First-principles data

At the DFT-r2SCAN level, interstitial hydrogen in amorphous indium gallium magnesium oxide (In:Ga:Mg = 1:1:1) (154-atom sample no. 3) (remark: a learned potential made the glass; the activation energy is too high, to judge by measurements on In-Ga-Zn oxides) shows a long-range diffusion barrier relative to the most stable site, q = +1 of 1.61 eV.